Calculated properties

phosphonium bromide (P4/nmm), sheet, 1 monolayer by rVV10 (remark: doubtful: two programs disagree under rVV10) → harmonic mean of the directional hole effective masses 1.665 m₀
ZnSiSbAs (I2$_1$2$_1$2$_1$) by PBEsol+U → harmonic mean of the directional hole effective masses 0.104 m₀, Hill shear modulus 35.89 GPa, VRH-averaged elastic modulus E 90.69 GPa, maximum phonon frequency at Γ (simulation cell) 362.3 cm⁻¹, Poisson's ratio (Voigt–Reuss–Hill average) 0.263, polycrystalline longitudinal elastic wave velocity v$_l$ 4.727 km/s
ordered GaAl$_{0.5}$In$_{0.5}$Se$_3$ (Cm) by r2SCAN+D3(BJ) (remark: doubtful) → harmonic mean of the directional hole effective masses 0.695 m₀
SnPtS4 (P2/m) by r2SCAN+D3(BJ)-ATM+SOC → harmonic mean of the directional hole effective masses 1.022 m₀, ΔE$_{mix}$ vs. P$\bar{3}$m1 SnS$_2$ and P$\bar{3}$m1 PtS$_2$ -16.73 meV atom⁻¹
rhombohedral potassium niobate (R3m) by DFT-PBEsol (remark: doubtful) → harmonic mean of the directional hole effective masses 1.665 m₀
NbSe$_2$Cl$_2$ (P$\bar{1}$) by TASK → harmonic mean of the directional hole effective masses 3.210 m₀
BaPbSrCaTe$_4$ (P2/m) by TPSS → harmonic mean of the directional hole effective masses 0.563 m₀
ordered Sr$_{0.5}$Ca$_{1.5}$Ge (Pmc2$_1$) by r2SCAN+D3(BJ)-ATM → harmonic mean of the directional hole effective masses 0.412 m₀
YBiO$_2$Se (Cmcm) by SG4 → harmonic mean of the directional hole effective masses 0.563 m₀, ΔE$_{mix}$ vs. I4/mmm Bi$_2$O$_2$Se and I4/mmm Y$_2$O$_2$Se 15.48 meV atom⁻¹
Sn$_3$ZnO$_4$ (Amm2), sheet, 2-layer by r2SCAN+D3(BJ) → harmonic mean of the directional hole effective masses 0.889 m₀
Al2S3SeTe (Cm, No. 8) by v2-sregTM → harmonic mean of the directional hole effective masses 0.382 m₀
ordered Ga$_{0.2}$Al$_{0.8}$P$_{0.8}$Sb$_{0.2}$ (C2) by v2-sregTM → harmonic mean of the directional hole effective masses 0.374 m₀
BeZn2Hg2Te5 (Pm) by DFT-PBEsol → harmonic mean of the directional hole effective masses 0.106 m₀, median optical excitation energy 3.623 eV, ΔE$_{mix}$ vs. R3m BeZn$_4$Te$_5$ and R3m BeHg$_4$Te$_5$ 7.484 meV atom⁻¹
GaB$_4$As$_5$ (Imm2) by WC (remark: doubtful) → harmonic mean of the directional hole effective masses 0.255 m₀
ordered PtS$_{0.5}$SeTe$_{0.5}$ (P2$_1$) by DFT (r2SCAN) → harmonic mean of the directional hole effective masses 0.729 m₀
BeHgS$_2$ (Pmn2$_1$) by DFT-PBEsol → harmonic mean of the directional hole effective masses 0.914 m₀, Hill shear modulus 32.17 GPa, VRH-averaged elastic modulus E 84.00 GPa, Poisson's ratio (Voigt–Reuss–Hill average) 0.305, polycrystalline longitudinal elastic wave velocity v$_l$ 4.360 km/s
Sr$_4$Sb$_2$O (I4mm) by DFT (r2SCAN) → harmonic mean of the directional hole effective masses 0.319 m₀
SeS$_3$ (P1) by TASK → harmonic mean of the directional hole effective masses 0.349 m₀
La$_2$OSe$_2$ (Cmc2$_1$) by DFT-PBEsol (remark: doubtful) → harmonic mean of the directional hole effective masses 0.883 m₀
I6KRb2Tl3 (C2/m, No. 12) by TPSS (remark: doubtful) → harmonic mean of the directional hole effective masses 1.574 m₀
Pb$_4$CdSeS$_2$Te$_2$ (C2/m) by DFT-PBEsol → harmonic mean of the directional hole effective masses 0.294 m₀, ΔE$_{mix}$ vs. R$\bar{3}$m Pb$_4$CdSe$_3$Te$_2$ and R$\bar{3}$m Pb$_4$CdS$_3$Te$_2$ 0.478 meV atom⁻¹
BaPbO$_2$ (Pmc2$_1$) by rSCAN (remark: doubtful) → harmonic mean of the directional hole effective masses 0.522 m₀
K$_3$H$_2$F (Immm) by DFT (LDA) → harmonic mean of the directional hole effective masses 1.536 m₀
Rb$_2$Se$_5$ (C2/m) by DFT (r2SCAN) → harmonic mean of the directional hole effective masses 0.537 m₀
scandium(III) telluride (R$\bar{3}$c) by DFT (r2SCAN) → harmonic mean of the directional hole effective masses 0.189 m₀
MgSb$_2$F$_8$ (C2/m), sheet, 2-layer by PBEsol+D3(BJ) → harmonic mean of the directional hole effective masses 2.333 m₀
Cd3Zn2Te5 (Cm) by GAM → harmonic mean of the directional hole effective masses 0.163 m₀
SrPb2Te3 (C2/m) by hybrid DFT (HSE06) → harmonic mean of the directional hole effective masses 0.196 m₀
LaH$_2$I (R$\bar{3}$m), sheet, 1 monolayer by HSE06+D3 (remark: doubtful: two programs disagree under rVV10) → harmonic mean of the directional hole effective masses 0.993 m₀
Pb$_2$GeTe$_2$Se (C2/c) by DFT (r2SCAN) (remark: doubtful) → harmonic mean of the directional hole effective masses 0.098 m₀
cobalt(II) fluorosulfate (P$\bar{3}$) by rVV10 (remark: doubtful) → harmonic mean of the directional hole effective masses 8.254 m₀
ordered Ga$_{0.8}$Al$_{0.2}$As (Imm2) by DFT (r2SCAN) → harmonic mean of the directional hole effective masses 0.150 m₀